Simulation summary

Calculations on an In atom (bonded to 5 O; 3.69 Å from the defect) at an O vacancy (charge +2; the missing O was bonded to 1 In and 2 Ga; nearest metals Ga at 1.9 Å, Ga at 2.2 Å, In at 2.7 Å, Ga at 3.2 Å and Zn at 3.5 Å) in amorphous InGaZnO4 with a low mass density of 5.24 g cm⁻³ with LAK on r2SCAN geometries (remark: such values missed their lab check, which had only other elements; a learned potential made the glass) yield a quadrupole coupling C_Q of ¹¹⁵In of 169 MHz.